Relaxed structures from a DFT study of these cases:
- a layer of atomic H on the ferromagnetic Ni(111) surface; 10.5 H atoms/nm²
- subsurface interstitial H under the ferromagnetic Ni(111) surface
- inward diffusion of H at the ferromagnetic Ni(111) surface
- outward diffusion of H at the ferromagnetic Ni(111) surface
- the transition state for diffusion of H into the ferromagnetic Ni(111) surface

They can include metastable forms, forms that only their symmetry keeps from distorting, and reference structures, such as a clean host or a free molecule. Many lattices were held, and may come from another functional. Learned potentials proposed many of the starting structures, and made any amorphous part.

A slab (5 H and 54 Ni atoms, net moment 28.4 μB), relaxed in rev-vdW-DF2 with the first 18 atoms held:
59
Lattice="7.4071 0 0 -3.7035 6.4147 0 0 0 23.6" pbc="T T F"
Ni 0 1.425 5.5
Ni 2.469 1.425 5.5
Ni 4.938 1.425 5.5
Ni -1.234 3.564 5.5
Ni 1.234 3.564 5.5
Ni 3.703 3.564 5.5
Ni -2.469 5.702 5.5
Ni 0 5.702 5.5
Ni 2.469 5.702 5.5
Ni 1.234 0.713 7.516
Ni 3.704 0.713 7.516
Ni 6.172 0.713 7.516
Ni 0 2.851 7.516
Ni 2.469 2.851 7.516
Ni 4.938 2.851 7.516
Ni -1.234 4.989 7.516
Ni 1.234 4.989 7.516
Ni 3.704 4.989 7.516
Ni 2.47 0 9.533
Ni 4.938 0 9.532
Ni 7.406 0 9.533
Ni -1.235 2.138 9.533
Ni 1.234 2.139 9.533
Ni 3.703 2.138 9.533
Ni -2.469 4.277 9.533
Ni 0 4.277 9.532
Ni 2.469 4.277 9.532
Ni -0.001 1.426 11.552
Ni 2.469 1.426 11.552
Ni 4.938 1.424 11.553
Ni -1.234 3.564 11.553
Ni 1.234 3.563 11.554
Ni 3.702 3.564 11.552
Ni -2.469 5.702 11.552
Ni -0.001 5.702 11.554
Ni 2.469 5.702 11.554
Ni 1.234 0.713 13.564
Ni 3.704 0.711 13.574
Ni 6.171 0.711 13.574
Ni 0.001 2.853 13.574
Ni 2.467 2.853 13.574
Ni 4.937 2.851 13.561
Ni -1.233 4.99 13.575
Ni 1.234 4.989 13.565
Ni 3.701 4.99 13.574
Ni 0.01 0.006 15.598
Ni 2.458 0.006 15.598
Ni 4.937 0.01 15.61
Ni 1.234 2.126 15.598
Ni 3.713 2.144 15.582
Ni 6.161 2.145 15.582
Ni -0.009 4.272 15.611
Ni 2.477 4.272 15.61
Ni 4.938 4.264 15.582
H 1.233 0.712 16.533
H 4.936 2.85 16.52
H 1.235 3.517 16.501
H -0.041 5.725 16.501
H 2.509 5.724 16.5

A slab (5 H and 54 Ni atoms, net moment 28.4 μB), relaxed in rev-vdW-DF2 with the first 18 atoms held:
59
Lattice="7.4071 0 0 -3.7035 6.4147 0 0 0 23.6" pbc="T T F"
Ni 0 1.425 5.5
Ni 2.469 1.425 5.5
Ni 4.938 1.425 5.5
Ni -1.234 3.564 5.5
Ni 1.234 3.564 5.5
Ni 3.703 3.564 5.5
Ni -2.469 5.702 5.5
Ni 0 5.702 5.5
Ni 2.469 5.702 5.5
Ni 1.234 0.713 7.516
Ni 3.704 0.713 7.516
Ni 6.172 0.713 7.516
Ni 0 2.851 7.516
Ni 2.469 2.851 7.516
Ni 4.938 2.851 7.516
Ni -1.234 4.989 7.516
Ni 1.234 4.989 7.516
Ni 3.704 4.989 7.516
Ni 0 0 9.53
Ni 2.47 -0.001 9.532
Ni -1.234 2.138 9.531
Ni 1.235 2.138 9.531
Ni 3.703 2.139 9.533
Ni 0 4.277 9.53
Ni 2.47 4.276 9.53
Ni 4.937 4.275 9.531
Ni 1.235 6.414 9.532
Ni 0 1.424 11.545
Ni 2.468 1.425 11.546
Ni 4.938 1.425 11.545
Ni -1.234 3.563 11.544
Ni 1.236 3.563 11.542
Ni -2.469 5.702 11.543
Ni 0 5.702 11.547
Ni 2.47 5.702 11.547
Ni 3.703 3.563 11.552
Ni 1.233 0.71 13.56
Ni 3.703 0.713 13.56
Ni 6.176 0.71 13.565
Ni 0 2.848 13.551
Ni 2.475 2.852 13.569
Ni 4.936 2.854 13.559
Ni -1.234 4.989 13.558
Ni 1.235 4.992 13.554
Ni 3.701 4.986 13.562
Ni 0.002 0.009 15.593
Ni 2.473 0.001 15.582
Ni 4.929 0.004 15.594
Ni -1.229 2.145 15.567
Ni 1.224 2.13 15.555
Ni 3.708 2.138 15.614
Ni -2.462 4.274 15.593
Ni -0.005 4.265 15.556
Ni 2.458 4.273 15.603
H 3.676 0.7 16.513
H 4.948 2.875 16.504
H 1.223 3.526 16.484
H -2.446 5.719 16.494
H 2.465 5.731 16.487

A slab (5 H and 54 Ni atoms, net moment 28.4 μB), relaxed in rev-vdW-DF2 with the first 18 atoms held:
59
Lattice="7.4071 0 0 -3.7035 6.4147 0 0 0 23.6" pbc="T T F"
Ni 0 1.425 5.5
Ni 2.469 1.425 5.5
Ni 4.938 1.425 5.5
Ni -1.234 3.564 5.5
Ni 1.234 3.564 5.5
Ni 3.703 3.564 5.5
Ni -2.469 5.702 5.5
Ni 0 5.702 5.5
Ni 2.469 5.702 5.5
Ni 1.234 0.713 7.516
Ni 3.704 0.713 7.516
Ni 6.172 0.713 7.516
Ni 0 2.851 7.516
Ni 2.469 2.851 7.516
Ni 4.938 2.851 7.516
Ni -1.234 4.989 7.516
Ni 1.234 4.989 7.516
Ni 3.704 4.989 7.516
Ni 0 0 9.534
Ni -1.234 2.139 9.531
Ni 1.234 2.14 9.532
Ni 3.704 2.138 9.53
Ni -2.468 4.277 9.531
Ni 0.001 4.277 9.53
Ni 2.468 4.276 9.531
Ni -1.233 6.414 9.532
Ni 1.233 6.414 9.531
Ni -0.001 1.426 11.547
Ni 2.469 1.426 11.543
Ni 4.939 1.425 11.543
Ni -1.233 3.564 11.545
Ni 3.703 3.565 11.543
Ni -2.469 5.702 11.547
Ni 2.468 5.702 11.545
Ni 1.234 3.564 11.551
Ni 0 5.701 11.551
Ni 4.939 2.852 13.549
Ni 1.235 0.713 13.555
Ni 3.706 0.708 13.559
Ni 6.172 0.711 13.562
Ni 0.003 2.856 13.566
Ni 2.466 2.856 13.559
Ni -1.229 4.989 13.566
Ni 1.229 4.986 13.565
Ni 3.701 4.99 13.562
Ni 3.713 2.144 15.534
Ni 0.012 0.007 15.581
Ni 2.463 0.014 15.59
Ni 4.94 0.019 15.597
Ni 1.244 2.126 15.59
Ni 6.152 2.131 15.558
Ni 2.486 4.269 15.597
Ni 4.921 4.262 15.558
Ni -0.011 4.271 15.661
H 1.235 0.713 16.52
H -1.285 3.535 16.493
H 1.271 3.524 16.497
H 2.513 5.727 16.484
H -0.016 5.754 16.497

A slab (5 H and 54 Ni atoms, net moment 28.5 μB), relaxed in rev-vdW-DF2 with the first 18 atoms held:
59
Lattice="7.4071 0 0 -3.7035 6.4147 0 0 0 23.6" pbc="T T F"
Ni 0 1.425 5.5
Ni 2.469 1.425 5.5
Ni 4.938 1.425 5.5
Ni -1.234 3.564 5.5
Ni 1.234 3.564 5.5
Ni 3.703 3.564 5.5
Ni -2.469 5.702 5.5
Ni 0 5.702 5.5
Ni 2.469 5.702 5.5
Ni 1.234 0.713 7.516
Ni 3.704 0.713 7.516
Ni 6.172 0.713 7.516
Ni 0 2.851 7.516
Ni 2.469 2.851 7.516
Ni 4.938 2.851 7.516
Ni -1.234 4.989 7.516
Ni 1.234 4.989 7.516
Ni 3.704 4.989 7.516
Ni 0 0 9.534
Ni -1.233 2.139 9.532
Ni 1.236 2.14 9.532
Ni 3.703 2.138 9.529
Ni -2.468 4.277 9.531
Ni 0.001 4.277 9.531
Ni 2.468 4.277 9.528
Ni -1.233 6.414 9.534
Ni 1.232 6.412 9.53
Ni 0.005 1.429 11.546
Ni 2.47 1.426 11.547
Ni 4.936 1.421 11.538
Ni -1.234 3.563 11.546
Ni 1.236 3.564 11.55
Ni 3.703 3.565 11.54
Ni 2.467 5.703 11.543
Ni -2.469 5.703 11.55
Ni -0.003 5.701 11.554
Ni 6.18 0.715 13.546
Ni 4.935 2.842 13.539
Ni 1.244 0.712 13.569
Ni 3.698 0.7 13.57
Ni 0.006 2.865 13.569
Ni 2.468 2.856 13.56
Ni -1.235 4.988 13.57
Ni 1.227 4.989 13.561
Ni 3.693 4.992 13.555
Ni 3.708 2.134 15.535
Ni 6.157 2.151 15.527
Ni 4.89 4.23 15.536
Ni 0.009 0.011 15.581
Ni 4.973 0.042 15.573
Ni 1.233 2.135 15.591
Ni 2.468 4.267 15.598
Ni -0.02 4.288 15.678
Ni -1.244 6.398 15.679
H 1.22 0.752 16.534
H 1.236 3.513 16.515
H -1.398 4.843 16.513
H 2.511 5.728 16.481
H 0.108 5.88 16.519

A slab (5 H and 54 Ni atoms, net moment 28.4 μB), relaxed in rev-vdW-DF2 with the first 18 atoms held:
59
Lattice="7.4071 0 0 -3.7035 6.4147 0 0 0 23.6" pbc="T T F"
Ni 0 1.425 5.5
Ni 2.469 1.425 5.5
Ni 4.938 1.425 5.5
Ni -1.234 3.564 5.5
Ni 1.234 3.564 5.5
Ni 3.703 3.564 5.5
Ni -2.469 5.702 5.5
Ni 0 5.702 5.5
Ni 2.469 5.702 5.5
Ni 1.234 0.713 7.516
Ni 3.704 0.713 7.516
Ni 6.172 0.713 7.516
Ni 0 2.851 7.516
Ni 2.469 2.851 7.516
Ni 4.938 2.851 7.516
Ni -1.234 4.989 7.516
Ni 1.234 4.989 7.516
Ni 3.704 4.989 7.516
Ni 0 0 9.532
Ni 2.47 0 9.532
Ni 4.938 0 9.527
Ni -1.234 2.138 9.531
Ni 1.235 2.14 9.535
Ni 3.703 2.138 9.531
Ni -2.469 4.277 9.531
Ni 0.002 4.276 9.531
Ni 2.467 4.276 9.531
Ni 0 1.425 11.549
Ni 2.469 1.425 11.549
Ni 4.938 1.425 11.544
Ni -1.233 3.563 11.542
Ni 3.703 3.563 11.542
Ni -2.469 5.704 11.544
Ni 0.001 5.703 11.545
Ni 2.468 5.703 11.545
Ni 1.234 3.563 11.555
Ni 4.938 2.848 13.548
Ni -1.231 4.992 13.55
Ni 3.701 4.992 13.55
Ni 1.235 0.717 13.568
Ni 3.707 0.711 13.563
Ni 6.169 0.711 13.563
Ni 0.006 2.851 13.567
Ni 2.464 2.851 13.567
Ni 1.234 4.987 13.559
Ni 4.938 4.267 15.522
Ni 4.938 0.007 15.597
Ni 3.722 2.145 15.563
Ni 6.154 2.145 15.563
Ni -0.017 4.276 15.596
Ni 2.486 4.276 15.595
Ni -3.699 6.409 15.587
Ni -1.239 6.408 15.587
Ni 1.235 2.139 15.674
H 1.235 0.667 16.518
H -0.052 2.868 16.508
H 2.521 2.868 16.508
H -0.022 5.718 16.498
H 2.491 5.718 16.498

A slab (5 H and 54 Ni atoms, net moment 28.4 μB), relaxed in rev-vdW-DF2 with the first 18 atoms held:
59
Lattice="7.4071 0 0 -3.7035 6.4147 0 0 0 23.6" pbc="T T F"
Ni 0 1.425 5.5
Ni 2.469 1.425 5.5
Ni 4.938 1.425 5.5
Ni -1.234 3.564 5.5
Ni 1.234 3.564 5.5
Ni 3.703 3.564 5.5
Ni -2.469 5.702 5.5
Ni 0 5.702 5.5
Ni 2.469 5.702 5.5
Ni 1.234 0.713 7.516
Ni 3.704 0.713 7.516
Ni 6.172 0.713 7.516
Ni 0 2.851 7.516
Ni 2.469 2.851 7.516
Ni 4.938 2.851 7.516
Ni -1.234 4.989 7.516
Ni 1.234 4.989 7.516
Ni 3.704 4.989 7.516
Ni 2.47 0 9.532
Ni 7.405 0 9.533
Ni -1.233 2.137 9.53
Ni 1.236 2.14 9.535
Ni 3.703 2.138 9.532
Ni -2.47 4.277 9.53
Ni 0.002 4.276 9.529
Ni 2.468 4.277 9.531
Ni 1.234 6.413 9.529
Ni 0.002 1.427 11.55
Ni 4.939 1.424 11.542
Ni -1.234 3.559 11.537
Ni 3.704 3.564 11.547
Ni -2.473 5.704 11.542
Ni 0.002 5.704 11.544
Ni 2.469 5.703 11.55
Ni 2.47 1.425 11.551
Ni 1.235 3.563 11.555
Ni -1.234 4.988 13.515
Ni 1.237 0.718 13.568
Ni 3.71 0.708 13.565
Ni 6.174 0.709 13.562
Ni 4.936 2.843 13.551
Ni 0.006 2.855 13.572
Ni 2.465 2.854 13.571
Ni 1.235 4.991 13.563
Ni 3.69 4.992 13.566
H -1.27 4.985 15.167
Ni 3.712 2.137 15.546
Ni 6.154 2.148 15.543
Ni 0.01 0.01 15.597
Ni 4.959 0.032 15.612
Ni 1.227 2.133 15.611
Ni 4.833 4.196 15.592
Ni 2.469 4.266 15.618
Ni 2.482 0.084 15.679
Ni 0.042 4.255 15.693
H 2.521 5.719 16.501
H 0.031 5.792 16.546
H 1.206 0.73 16.565
H 1.264 3.496 16.561

A slab (5 H and 54 Ni atoms, net moment 28.3 μB), relaxed in rev-vdW-DF2 with the first 18 atoms held:
59
Lattice="7.4071 0 0 -3.7035 6.4147 0 0 0 23.6" pbc="T T F"
Ni 0 1.425 5.5
Ni 2.469 1.425 5.5
Ni 4.938 1.425 5.5
Ni -1.234 3.564 5.5
Ni 1.234 3.564 5.5
Ni 3.703 3.564 5.5
Ni -2.469 5.702 5.5
Ni 0 5.702 5.5
Ni 2.469 5.702 5.5
Ni 1.234 0.713 7.516
Ni 3.704 0.713 7.516
Ni 6.172 0.713 7.516
Ni 0 2.851 7.516
Ni 2.469 2.851 7.516
Ni 4.938 2.851 7.516
Ni -1.234 4.989 7.516
Ni 1.234 4.989 7.516
Ni 3.704 4.989 7.516
Ni -1.234 2.139 9.531
Ni 1.235 2.138 9.526
Ni 3.703 2.138 9.531
Ni -2.469 4.277 9.534
Ni 0 4.277 9.529
Ni 2.469 4.277 9.529
Ni -1.234 6.413 9.533
Ni 1.234 6.413 9.531
Ni 3.703 6.413 9.533
Ni 0.004 1.426 11.54
Ni 2.465 1.426 11.54
Ni 4.938 1.428 11.543
Ni -1.234 3.563 11.549
Ni 1.235 3.554 11.537
Ni 3.703 3.563 11.549
Ni -0.003 5.701 11.548
Ni 2.472 5.701 11.548
Ni -2.469 5.702 11.553
Ni 1.235 4.933 13.539
Ni 1.235 0.711 13.569
Ni 3.665 0.733 13.558
Ni 6.213 0.733 13.558
Ni 0.002 2.854 13.569
Ni 2.467 2.854 13.569
Ni 4.938 2.858 13.565
Ni -1.234 4.989 13.575
Ni 3.704 4.989 13.575
H 1.235 6.392 14.268
Ni 0.013 0.012 15.622
Ni 2.457 0.012 15.622
Ni 1.235 2.137 15.595
Ni 3.723 2.165 15.562
Ni 6.154 2.165 15.562
Ni -0.02 4.275 15.627
Ni 2.489 4.275 15.627
Ni 4.938 4.266 15.554
Ni 4.938 0.047 15.853
H 1.235 0.736 16.541
H 1.235 3.526 16.502
H -0.096 5.696 16.575
H 2.565 5.696 16.575

A slab (5 H and 54 Ni atoms, net moment 28.4 μB), relaxed in rev-vdW-DF2 with the first 18 atoms held:
59
Lattice="7.4071 0 0 -3.7035 6.4147 0 0 0 23.6" pbc="T T F"
Ni 0 1.425 5.5
Ni 2.469 1.425 5.5
Ni 4.938 1.425 5.5
Ni -1.234 3.564 5.5
Ni 1.234 3.564 5.5
Ni 3.703 3.564 5.5
Ni -2.469 5.702 5.5
Ni 0 5.702 5.5
Ni 2.469 5.702 5.5
Ni 1.234 0.713 7.516
Ni 3.704 0.713 7.516
Ni 6.172 0.713 7.516
Ni 0 2.851 7.516
Ni 2.469 2.851 7.516
Ni 4.938 2.851 7.516
Ni -1.234 4.989 7.516
Ni 1.234 4.989 7.516
Ni 3.704 4.989 7.516
Ni 7.406 0 9.534
Ni -1.234 2.138 9.532
Ni 1.234 2.139 9.534
Ni 3.703 2.137 9.53
Ni -2.469 4.277 9.53
Ni 0.001 4.276 9.53
Ni 2.467 4.277 9.529
Ni -1.234 6.414 9.532
Ni 1.234 6.413 9.53
Ni 2.469 1.424 11.546
Ni 4.936 1.423 11.543
Ni -1.234 3.565 11.543
Ni 1.233 3.563 11.55
Ni 3.703 3.563 11.537
Ni -2.468 5.701 11.546
Ni -0.002 5.702 11.548
Ni 2.467 5.702 11.55
Ni -0.001 1.425 11.552
Ni 4.958 2.838 13.541
Ni 1.234 0.711 13.565
Ni 3.705 0.701 13.564
Ni 6.168 0.707 13.572
Ni 2.444 2.84 13.553
Ni 0.001 2.855 13.572
Ni -1.225 4.991 13.565
Ni 1.226 4.992 13.559
Ni 3.699 5.013 13.553
H 3.661 3.585 14.697
Ni 0.008 0.013 15.609
Ni 2.459 0.003 15.599
Ni 4.938 0.017 15.617
Ni 1.225 2.12 15.609
Ni 3.723 2.105 15.583
Ni 6.162 2.141 15.555
Ni -2.433 4.272 15.583
Ni -0.018 4.263 15.617
Ni 2.449 4.285 15.66
H 1.239 0.707 16.539
H 1.217 3.508 16.523
H -0.041 5.723 16.5
H 2.506 5.741 16.523

A slab (5 H and 54 Ni atoms, net moment 28.6 μB), relaxed in rev-vdW-DF2 with the first 18 atoms held:
59
Lattice="7.4071 0 0 -3.7035 6.4147 0 0 0 23.6" pbc="T T F"
Ni 0 1.425 5.5
Ni 2.469 1.425 5.5
Ni 4.938 1.425 5.5
Ni -1.234 3.564 5.5
Ni 1.234 3.564 5.5
Ni 3.703 3.564 5.5
Ni -2.469 5.702 5.5
Ni 0 5.702 5.5
Ni 2.469 5.702 5.5
Ni 1.234 0.713 7.516
Ni 3.704 0.713 7.516
Ni 6.172 0.713 7.516
Ni 0 2.851 7.516
Ni 2.469 2.851 7.516
Ni 4.938 2.851 7.516
Ni -1.234 4.989 7.516
Ni 1.234 4.989 7.516
Ni 3.704 4.989 7.516
Ni 2.472 0.001 9.534
Ni 4.936 0 9.531
Ni 7.406 0 9.524
Ni 1.236 2.141 9.534
Ni 3.703 2.138 9.53
Ni 6.17 2.139 9.532
Ni 0.001 4.277 9.537
Ni 2.468 4.275 9.531
Ni 4.937 4.275 9.532
Ni -0.002 1.454 11.541
Ni -2.446 5.688 11.541
Ni 2.444 5.689 11.545
Ni 2.476 1.431 11.556
Ni 4.929 1.431 11.553
Ni -1.235 3.564 11.561
Ni 1.234 3.563 11.567
Ni 3.703 3.554 11.553
Ni -0.002 5.704 11.566
H -3.703 6.413 12.571
Ni 1.258 0.728 13.606
Ni 3.704 0.708 13.585
Ni 6.145 0.722 13.612
Ni 0.001 2.865 13.596
Ni 2.464 2.856 13.585
Ni 4.939 2.853 13.574
Ni -1.223 4.985 13.596
Ni 1.224 4.984 13.59
Ni 3.697 4.963 13.612
Ni 0.008 0.006 15.642
Ni 2.461 0.005 15.627
Ni 4.934 0.017 15.641
Ni 1.234 2.131 15.627
Ni 3.722 2.15 15.564
Ni 6.154 2.153 15.579
Ni -0.018 4.268 15.648
Ni 2.48 4.266 15.642
Ni 4.94 4.255 15.579
H 1.232 3.516 16.537
H -0.044 5.724 16.537
H 2.503 5.723 16.532
H 1.237 0.715 16.562

A slab (5 H and 54 Ni atoms, net moment 28.4 μB), relaxed in rev-vdW-DF2 with the first 18 atoms held:
59
Lattice="7.4071 0 0 -3.7035 6.4147 0 0 0 23.6" pbc="T T F"
Ni 0 1.425 5.5
Ni 2.469 1.425 5.5
Ni 4.938 1.425 5.5
Ni -1.234 3.564 5.5
Ni 1.234 3.564 5.5
Ni 3.703 3.564 5.5
Ni -2.469 5.702 5.5
Ni 0 5.702 5.5
Ni 2.469 5.702 5.5
Ni 1.234 0.713 7.516
Ni 3.704 0.713 7.516
Ni 6.172 0.713 7.516
Ni 0 2.851 7.516
Ni 2.469 2.851 7.516
Ni 4.938 2.851 7.516
Ni -1.234 4.989 7.516
Ni 1.234 4.989 7.516
Ni 3.704 4.989 7.516
Ni -1.235 2.138 9.461
Ni 1.242 2.141 9.54
Ni 3.695 2.139 9.538
Ni 0.005 4.283 9.537
Ni 2.467 4.277 9.537
Ni 4.933 4.283 9.538
Ni -1.233 6.414 9.546
Ni 1.231 6.407 9.537
Ni 3.705 6.407 9.54
H -1.232 2.135 11.059
Ni 0.066 1.386 11.603
Ni 2.469 1.424 11.571
Ni 4.87 1.386 11.6
Ni -1.235 3.64 11.6
Ni 1.24 3.566 11.568
Ni 3.696 3.567 11.562
Ni -2.468 5.701 11.571
Ni -0.002 5.702 11.575
Ni 2.469 5.694 11.568
Ni 1.241 0.708 13.608
Ni 3.698 0.703 13.614
Ni 6.171 0.703 13.605
Ni 0.007 2.856 13.605
Ni 2.466 2.853 13.589
Ni 4.934 2.853 13.593
Ni -1.23 4.998 13.614
Ni 1.234 4.989 13.583
Ni 3.7 4.99 13.589
Ni 0.009 0.004 15.629
Ni 2.458 0.006 15.647
Ni 4.937 0.017 15.642
Ni 1.235 2.127 15.629
Ni 3.72 2.15 15.577
Ni 6.153 2.149 15.575
Ni -0.016 4.268 15.642
Ni 2.485 4.266 15.632
Ni 4.936 4.256 15.577
H 1.238 3.519 16.527
H -0.033 5.72 16.537
H 2.508 5.721 16.527
H 1.225 0.717 16.568

A slab (5 H and 54 Ni atoms, net moment 28.4 μB), relaxed in rev-vdW-DF2 with the first 18 atoms held:
59
Lattice="7.4071 0 0 -3.7035 6.4147 0 0 0 23.6" pbc="T T F"
Ni 0 1.425 5.5
Ni 2.469 1.425 5.5
Ni 4.938 1.425 5.5
Ni -1.234 3.564 5.5
Ni 1.234 3.564 5.5
Ni 3.703 3.564 5.5
Ni -2.469 5.702 5.5
Ni 0 5.702 5.5
Ni 2.469 5.702 5.5
Ni 1.234 0.713 7.516
Ni 3.704 0.713 7.516
Ni 6.172 0.713 7.516
Ni 0 2.851 7.516
Ni 2.469 2.851 7.516
Ni 4.938 2.851 7.516
Ni -1.234 4.989 7.516
Ni 1.234 4.989 7.516
Ni 3.704 4.989 7.516
Ni 1.235 2.144 9.53
Ni 3.708 2.141 9.523
Ni 6.168 2.141 9.523
Ni 0.001 4.277 9.537
Ni 2.468 4.277 9.537
Ni 4.938 4.271 9.523
Ni -1.23 6.412 9.53
Ni 1.234 6.414 9.537
Ni 3.699 6.412 9.53
Ni -0.063 1.462 11.532
Ni 2.531 1.462 11.532
Ni -2.469 5.629 11.532
Ni 4.938 1.425 11.555
Ni -1.234 3.564 11.555
Ni 1.234 3.571 11.566
Ni 3.703 3.564 11.555
Ni 0.006 5.699 11.566
Ni 2.463 5.699 11.566
H 1.234 0.712 12.102
Ni 3.712 0.705 13.594
Ni 6.164 0.705 13.594
Ni 0.003 2.863 13.594
Ni 2.466 2.863 13.594
Ni 4.938 2.852 13.568
Ni -1.223 4.987 13.594
Ni 1.234 4.99 13.583
Ni 3.693 4.987 13.594
Ni 1.235 0.713 13.689
Ni 4.938 0.018 15.639
Ni 3.722 2.15 15.562
Ni 6.154 2.15 15.562
Ni -0.015 4.268 15.639
Ni 2.484 4.268 15.639
Ni 4.938 4.256 15.562
Ni 0.004 0.003 15.651
Ni 2.465 0.003 15.651
Ni 1.235 2.134 15.651
H 1.234 3.53 16.54
H -0.03 5.72 16.54
H 2.499 5.72 16.54
H 1.234 0.714 16.577

A slab (5 H and 54 Ni atoms, net moment 28.5 μB), relaxed in rev-vdW-DF2 with the first 18 atoms held:
59
Lattice="7.4071 0 0 -3.7035 6.4147 0 0 0 23.6" pbc="T T F"
Ni 0 1.425 5.5
Ni 2.469 1.425 5.5
Ni 4.938 1.425 5.5
Ni -1.234 3.564 5.5
Ni 1.234 3.564 5.5
Ni 3.703 3.564 5.5
Ni -2.469 5.702 5.5
Ni 0 5.702 5.5
Ni 2.469 5.702 5.5
Ni 1.234 0.713 7.516
Ni 3.704 0.713 7.516
Ni 6.172 0.713 7.516
Ni 0 2.851 7.516
Ni 2.469 2.851 7.516
Ni 4.938 2.851 7.516
Ni -1.234 4.989 7.516
Ni 1.234 4.989 7.516
Ni 3.704 4.989 7.516
Ni 2.47 0 9.54
Ni -1.234 2.138 9.523
Ni 1.236 2.142 9.533
Ni 3.701 2.14 9.532
Ni 0.003 4.278 9.531
Ni 2.467 4.277 9.53
Ni 4.936 4.278 9.532
Ni 1.235 6.412 9.531
Ni 3.702 6.412 9.533
Ni 0.025 1.411 11.541
Ni 4.913 1.412 11.54
Ni -1.235 3.593 11.54
Ni 2.469 1.427 11.563
Ni 1.242 3.568 11.56
Ni 3.694 3.569 11.554
Ni -2.47 5.701 11.563
Ni 0 5.702 11.567
Ni 2.469 5.694 11.56
H -1.23 2.135 12.561
Ni 1.243 0.709 13.59
Ni 3.696 0.705 13.596
Ni 6.17 0.684 13.615
Ni 0.024 2.868 13.614
Ni 2.465 2.853 13.586
Ni 4.913 2.866 13.6
Ni -1.231 5 13.596
Ni 1.232 4.991 13.58
Ni 3.7 4.992 13.586
Ni 0.01 0.006 15.628
Ni 2.459 0.006 15.633
Ni 4.935 0.017 15.642
Ni 1.235 2.127 15.628
Ni 3.719 2.148 15.579
Ni 6.151 2.151 15.595
Ni -0.016 4.271 15.642
Ni 2.484 4.268 15.627
Ni 4.938 4.26 15.579
H 1.239 3.52 16.524
H -0.042 5.726 16.538
H 2.508 5.719 16.523
H 1.233 0.712 16.566

A slab (5 H and 54 Ni atoms, net moment 28.4 μB), relaxed in rev-vdW-DF2 with the first 18 atoms held:
59
Lattice="7.4071 0 0 -3.7035 6.4147 0 0 0 23.6" pbc="T T F"
Ni 0 1.425 5.5
Ni 2.469 1.425 5.5
Ni 4.938 1.425 5.5
Ni -1.234 3.564 5.5
Ni 1.234 3.564 5.5
Ni 3.703 3.564 5.5
Ni -2.469 5.702 5.5
Ni 0 5.702 5.5
Ni 2.469 5.702 5.5
Ni 1.234 0.713 7.516
Ni 3.704 0.713 7.516
Ni 6.172 0.713 7.516
Ni 0 2.851 7.516
Ni 2.469 2.851 7.516
Ni 4.938 2.851 7.516
Ni -1.234 4.989 7.516
Ni 1.234 4.989 7.516
Ni 3.704 4.989 7.516
Ni 2.47 -0.001 9.532
Ni 4.938 0 9.53
Ni 7.406 -0.001 9.532
Ni -1.234 2.138 9.531
Ni 1.235 2.139 9.532
Ni 3.703 2.138 9.531
Ni -2.469 4.277 9.531
Ni 0 4.277 9.53
Ni 2.469 4.276 9.53
Ni 0 1.426 11.545
Ni 2.469 1.425 11.545
Ni 4.938 1.424 11.545
Ni -1.234 3.564 11.545
Ni 1.234 3.563 11.547
Ni 3.702 3.564 11.545
Ni -2.469 5.701 11.545
Ni -0.001 5.702 11.547
Ni 2.469 5.702 11.547
Ni 1.234 0.712 13.554
Ni 3.704 0.71 13.563
Ni 6.171 0.71 13.563
Ni 0.001 2.853 13.563
Ni 2.467 2.852 13.563
Ni 4.938 2.85 13.551
Ni -1.232 4.989 13.563
Ni 1.234 4.989 13.553
Ni 3.701 4.989 13.563
Ni 0.009 0.005 15.584
Ni 2.458 0.005 15.585
Ni 4.937 0.009 15.599
Ni 1.234 2.125 15.585
Ni 3.712 2.143 15.568
Ni 6.163 2.143 15.568
Ni -0.01 4.271 15.599
Ni 2.477 4.27 15.599
Ni 4.937 4.265 15.568
H 1.233 0.712 16.518
H 4.938 2.85 16.502
H 1.234 3.518 16.487
H -0.04 5.724 16.487
H 2.507 5.723 16.487

A slab (5 H and 54 Ni atoms, net moment 28.4 μB), relaxed in rev-vdW-DF2 with the first 18 atoms held:
59
Lattice="7.4071 0 0 -3.7035 6.4147 0 0 0 23.6" pbc="T T F"
Ni 0 1.425 5.5
Ni 2.469 1.425 5.5
Ni 4.938 1.425 5.5
Ni -1.234 3.564 5.5
Ni 1.234 3.564 5.5
Ni 3.703 3.564 5.5
Ni -2.469 5.702 5.5
Ni 0 5.702 5.5
Ni 2.469 5.702 5.5
Ni 1.234 0.713 7.516
Ni 3.704 0.713 7.516
Ni 6.172 0.713 7.516
Ni 0 2.851 7.516
Ni 2.469 2.851 7.516
Ni 4.938 2.851 7.516
Ni -1.234 4.989 7.516
Ni 1.234 4.989 7.516
Ni 3.704 4.989 7.516
Ni 2.471 0 9.531
Ni 7.406 0 9.532
Ni -1.234 2.138 9.529
Ni 1.235 2.14 9.533
Ni 3.703 2.138 9.529
Ni -2.469 4.277 9.529
Ni 0.002 4.277 9.53
Ni 2.467 4.277 9.53
Ni 1.235 6.413 9.53
Ni -0.001 1.426 11.544
Ni 2.471 1.426 11.544
Ni 4.938 1.425 11.537
Ni -1.235 3.563 11.541
Ni 3.704 3.562 11.541
Ni -2.468 5.702 11.537
Ni 0 5.704 11.548
Ni 2.469 5.704 11.548
Ni 1.235 3.563 11.553
Ni 1.236 0.74 13.547
Ni 4.939 2.843 13.548
Ni 3.713 0.713 13.56
Ni 6.164 0.713 13.561
Ni 0.004 2.856 13.567
Ni 2.467 2.855 13.567
Ni -1.208 4.978 13.551
Ni 1.235 4.992 13.566
Ni 3.679 4.978 13.55
H -2.468 5.703 14.677
Ni 3.72 2.15 15.542
Ni 6.158 2.151 15.541
Ni -0.01 0.032 15.634
Ni 2.481 0.032 15.634
Ni 4.939 0.022 15.615
Ni 1.235 2.15 15.608
Ni 4.939 4.215 15.577
Ni -0.011 4.269 15.621
Ni 2.48 4.268 15.621
H 1.235 0.747 16.55
H 1.235 3.531 16.516
H -0.028 5.727 16.515
H 2.499 5.727 16.515
